Simulation summary

In2NAs (space group R3m), Cd substituting for In (3-fold site), 1 in 14 | PBEsol | lattice constant a 3.837 Å | lattice constant c 19.89 Å | mean distance from the doped site to its 3 nearest neighbours 2.379 Å | change in volume per atom -0.491 %
CsBe2BO3F2 (space group R32, no. 155) | PBE | lattice constant a 4.493 Å | lattice constant c 21.88 Å; vs experiment: a = 4.439, c = 21.125 Å (single crystal)